[DFT (PBEsol)] (010) AlCoCu2 surface in #12, d_slab = 6.7 Å: surface energy = 2.21 J/m²
[hybrid DFT (HSE06)] (100) Ga2Sr5 surface in #15, d_slab = 9.0 Å (remark: doubtful: it includes the strain energy of another functional's geometry): surface energy = 0.44 J/m²
[PET-MAD-S 1.6+D3(BJ) (machine-learned potential)] RbAuSeS2 in C2/c, (001) surface, 13.7 Å film: surface energy = 0.24 J/m²
[MACE-MPA-0 (machine-learned potential)] Pb3SnS4 in C2/m, (010) surface, 4.1 Å film: surface energy = 0.12 J/m²
[hybrid DFT (HSE06)] (11-20) AsSc2Se surface in #166, d_slab = 9.5 Å (remark: doubtful: it includes the strain energy of another functional's geometry): surface energy = 1.17 J/m²
[DFT (r2SCAN)] (100) Na2O4RbSb surface in #121, d_slab = 8.9 Å: surface energy = 0.58 J/m²
[DFT (PBEsol)] MnO2 in Fd-3m, (001) surface, 6.0 Å film (remark: not the ground state): surface energy = 1.13 J/m²
[HSE03] (110) Hf4Ru5Y surface in #123, d_slab = 9.1 Å (remark: doubtful: it includes the strain energy of another functional's geometry): surface energy = 2.45 J/m²